According to r²SCAN+rVV10//rev-vdW-DF2, WOF3 in P212121 (remark: not checked against measurements; open d shells are described poorly without a U) has a harmonic ΔG$_{f}$(200 °C) with respect to W(s), O$_{2}$(g, 1 bar) and F$_{2}$(g, 1 bar) of -2.328 eV per atom, a harmonic ΔG$_{f}$(300 °C) with respect to W(s), O$_{2}$(g, 1 bar) and F$_{2}$(g, 1 bar) of -2.263 eV per atom and a harmonic ΔG$_{f}$(400 °C) with respect to W(s), O$_{2}$(g, 1 bar) and F$_{2}$(g, 1 bar) of -2.199 eV per atom. According to RPBE//rev-vdW-DF2, cubic MoZn$_{6}$ in Fm$\bar{3}$m (remark: not checked against measurements) has a formation free energy at 200 °C including harmonic vibrational contributions of -0.013 eV per atom, a formation free energy at 300 °C including harmonic vibrational contributions of -0.009 eV per atom and a formation free energy at 400 °C including harmonic vibrational contributions of -0.004 eV per atom. According to RPBE//rev-vdW-DF2, trigonal Ta$_{2}$N in P$\bar{3}$1m (remark: not checked against measurements) has a free energy of formation at 200 °C from solid tantalum and N$_{2}$ gas at 1 bar, with harmonic phonons of -0.614 eV per atom, a free energy of formation at 300 °C from solid tantalum and N$_{2}$ gas at 1 bar, with harmonic phonons of -0.579 eV per atom and a free energy of formation at 400 °C from solid tantalum and N$_{2}$ gas at 1 bar, with harmonic phonons of -0.544 eV per atom. At the RPBE//rev-vdW-DF2 level, rhombohedral PtBr$_{3}$ in R$\bar{3}$ (remark: not checked against measurements) shows a free energy of formation at 200 °C from solid platinum and Br$_{2}$ gas at 1 bar, with harmonic phonons of 0.088 eV per atom, a free energy of formation at 300 °C from solid platinum and Br$_{2}$ gas at 1 bar, with harmonic phonons of 0.148 eV per atom and a free energy of formation at 400 °C from solid platinum and Br$_{2}$ gas at 1 bar, with harmonic phonons of 0.208 eV per atom. At the r²SCAN+rVV10//rev-vdW-DF2 level, tetragonal Ta$_{2}$Si in I4/mcm (remark: not checked against measurements) shows a formation free energy at 200 °C including harmonic vibrational contributions of -0.598 eV per atom, a formation free energy at 300 °C including harmonic vibrational contributions of -0.594 eV per atom and a formation free energy at 400 °C including harmonic vibrational contributions of -0.589 eV per atom. At the r²SCAN+rVV10//rev-vdW-DF2 level, cubic Ni$_{3}$Al$_{4}$ in Ia$\bar{3}$d (remark: not checked against measurements) shows a formation free energy at 200 °C including harmonic vibrational contributions of -0.625 eV per atom, a formation free energy at 300 °C including harmonic vibrational contributions of -0.621 eV per atom and a formation free energy at 400 °C including harmonic vibrational contributions of -0.617 eV per atom. At the optB88-vdW//rev-vdW-DF2 level, MoCl4 in P-31m (remark: not checked against measurements; has imaginary modes; open d shells are described poorly without a U) shows a free energy of formation at 200 °C from solid molybdenum and Cl$_{2}$ gas at 1 bar, with harmonic phonons of -0.746 eV per atom, a free energy of formation at 300 °C from solid molybdenum and Cl$_{2}$ gas at 1 bar, with harmonic phonons of -0.682 eV per atom and a free energy of formation at 400 °C from solid molybdenum and Cl$_{2}$ gas at 1 bar, with harmonic phonons of -0.619 eV per atom. According to rev-vdW-DF2, triclinic V$_{4}$O$_{7}$ in P$\bar{1}$ (remark: not checked against measurements; open d shells are described poorly without a U) has a free energy of formation at 200 °C from solid vanadium and O$_{2}$ gas at 1 bar, with harmonic phonons of -2.201 eV per atom, a free energy of formation at 300 °C from solid vanadium and O$_{2}$ gas at 1 bar, with harmonic phonons of -2.141 eV per atom and a free energy of formation at 400 °C from solid vanadium and O$_{2}$ gas at 1 bar, with harmonic phonons of -2.081 eV per atom. According to rev-vdW-DF2, tetragonal Hf$_{3}$Si$_{2}$ in P4/mbm (remark: not checked against measurements) has a formation free energy at 200 °C including harmonic vibrational contributions of -0.767 eV per atom, a formation free energy at 300 °C including harmonic vibrational contributions of -0.764 eV per atom and a formation free energy at 400 °C including harmonic vibrational contributions of -0.760 eV per atom. According to rev-vdW-DF2, zinc-blende CuCl (remark: not checked against measurements; has imaginary modes) has a free energy of formation at 200 °C from solid copper and Cl$_{2}$ gas at 1 bar, with harmonic phonons of -0.357 eV per atom, a free energy of formation at 300 °C from solid copper and Cl$_{2}$ gas at 1 bar, with harmonic phonons of -0.330 eV per atom and a free energy of formation at 400 °C from solid copper and Cl$_{2}$ gas at 1 bar, with harmonic phonons of -0.304 eV per atom. According to RPBE//rev-vdW-DF2, CdI2-type VI$_{2}$ in P$\bar{3}$m1 (remark: not checked against measurements; open d shells are described poorly without a U) has a free energy of formation at 200 °C from solid vanadium and I2 gas at 1 bar, with harmonic phonons of -0.239 eV per atom, a free energy of formation at 300 °C from solid vanadium and I2 gas at 1 bar, with harmonic phonons of -0.184 eV per atom and a free energy of formation at 400 °C from solid vanadium and I2 gas at 1 bar, with harmonic phonons of -0.130 eV per atom. At the rev-vdW-DF2 level, trigonal Cu$_{2}$Al$_{3}$ in P$\bar{3}$m1 (remark: not checked against measurements) shows a formation free energy at 200 °C including harmonic vibrational contributions of -0.164 eV per atom, a formation free energy at 300 °C including harmonic vibrational contributions of -0.163 eV per atom and a formation free energy at 400 °C including harmonic vibrational contributions of -0.162 eV per atom.